{"formula": "HfZrO4", "sg": "No. 7", "case": "La-vacancy pair (La_Zr–V_O), O site, CN = 1 Hf + 2 Zr, ⟨d⟩ = 2.11 Å, M = 1 μB (q = -2) and 0 μB (q = -3)", "xc": "HSE", "remark": "one charge is never the lowest (negative U); the host also self-traps holes; such values missed their lab check", "0 K emission peak width (FWHM) for capture of a VBM hole by the -3 charge state [eV]": 0.45}
{"formula": "4H-SiC", "sg": "No. 186", "case": "C-C pair (C_i–C_i), N↑ − N↓ equivalent to 1 μB at q = +1 and 0 μB at q = 0", "xc": "HISS", "remark": "such values missed their lab check", "luminescence band width at 0 K for capture of an electron by the defect with charge +1 [eV]": 0.55}
{"formula": "monoclinic Ga2O3", "case": "Ti-vacancy pair (Ti_Ga–V_O), Ga site with 6 O neighbours at a mean 2.00 Å and O site with 3 Ga neighbours at a mean 1.87 Å, magnetic moment 1 μ_B at q = +2 and 0 μ_B at q = +1, metastable configuration at q = +2", "xc": "HSE", "remark": "one charge is never the lowest (negative U); the pair isn't bound at some charges; such values missed their lab check", "luminescence band width at 0 K for capture of an electron by the defect with charge +2 [eV]": 0.53}
{"formula": "BN", "sg": "No. 216", "case": "vacancy on the B sublattice, N↑ − N↓ equivalent to 2 μB at q = -1 and 1 μB at q = -2", "xc": "DD-r2SCAN", "remark": "such values missed their lab check", "0 K emission peak width (FWHM) for capture of a VBM hole by the -2 charge state [eV]": 0.52}
{"formula": "corundum (Al2O3)", "case": "interstitial Mo atom, N↑ − N↓ equivalent to 2 μB at q = +2 and 1 μB at q = +1", "xc": "HISS", "remark": "such values missed their lab check", "luminescence band width at 0 K for capture of an electron by the defect with charge +2 [eV]": 0.76, "0 K emission peak width (FWHM) for capture of a VBM hole by the +1 charge state [eV]": 0.77}
{"formula": "monoclinic HfO2", "sg": "No. 14", "case": "C-Si pair (C_O–Si_Hf), O site in a shell of 4 Hf, mean radius 2.20 Å, charge states -1 and -2 with net moments of 1 μB and 0 μB respectively", "xc": "r²SCAN", "remark": "one charge is never the lowest (negative U); the host also self-traps holes; such values missed their lab check", "0 K emission peak width (FWHM) for capture of a VBM hole by the -2 charge state [eV]": 0.50}
{"formula": "alpha-quartz SiO2", "sg": "No. 154", "case": "Al-Zr pair (Al_Si–Zr_Si), N↑ − N↓ equivalent to 1 μB at q = 0 and 0 μB at q = -1", "xc": "DD-r2SCAN", "remark": "the pair isn't bound at some charges; such values missed their lab check", "luminescence band width at 0 K for capture of an electron by the defect with charge 0 [eV]": 0.68, "0 K emission peak width (FWHM) for capture of a VBM hole by the -1 charge state [eV]": 0.64}
{"formula": "wurtzite GaN", "case": "Mg-vacancy pair (Mg_Ga–V_Ga), total spin moment of 0 μB in the 0 charge state and 1 μB in the -1 charge state, with a metastable structure in the -1 charge state", "xc": "HISS", "remark": "such values missed their lab check", "luminescence band width at 0 K for capture of an electron by the defect with charge 0 [eV]": 0.53, "0 K emission peak width (FWHM) for capture of a VBM hole by the -1 charge state [eV]": 0.54}
{"formula": "rutile TiO2", "case": "Re atom occupying a Ti lattice site, N↑ − N↓ equivalent to 0 μB at q = +3 and 1 μB at q = +2", "xc": "HISS", "remark": "depends on the cell's size; the host also self-traps holes; such values missed their lab check", "0 K emission peak width (FWHM) for capture of a VBM hole by the +2 charge state [eV]": 0.56}
{"formula": "c-Si", "case": "Zn-Cu pair (Zn_Si–Cu_i), N↑ − N↓ equivalent to 2 μB at q = +1 and 1 μB at q = 0", "xc": "HISS", "remark": "the spin is unsure; such values missed their lab check", "luminescence band width at 0 K for capture of an electron by the defect with charge +1 [eV]": 0.14}
{"formula": "zinc-blende GaAs", "sg": "F-43m", "case": "Sn on Ga's site next to a vacancy of As, net spin 0 μB at charge +2 and 1 μB at charge +1", "xc": "HISS", "remark": "one charge is never the lowest (negative U); such values missed their lab check", "0 K emission peak width (FWHM) for capture of a VBM hole by the +1 charge state [eV]": 0.14}
{"formula": "monoclinic ZrO2", "sg": "P21/c", "case": "interstitial N, net spin 1 μB at charge 0 and 0 μB at charge -1, in a metastable form at charge 0", "xc": "HISS", "remark": "one charge is never the lowest (negative U); the host also self-traps holes; such values missed their lab check", "0 K emission peak width (FWHM) for capture of a VBM hole by the -1 charge state [eV]": 0.62}
{"formula": "hexagonal La2O3", "sg": "No. 164", "case": "Bi atom occupying a La lattice site, N↑ − N↓ equivalent to 1 μB at q = -1 and 0 μB at q = -2", "xc": "DD-r2SCAN", "remark": "one charge is never the lowest (negative U); the same atoms are lower as another defect; such values missed their lab check", "luminescence band width at 0 K for capture of an electron by the defect with charge -1 [eV]": 0.44}